Calculated properties

Calculations on Zn5Te2SSe2 (#1) (P1 ordered phase, 61% dissimilar pairs) with r²SCANh (remark: doubtful: it includes the strain energy of another functional's geometry) yield an energy relative to the P1 ordering with 67% unlike pairs of 0.063 meV/atom.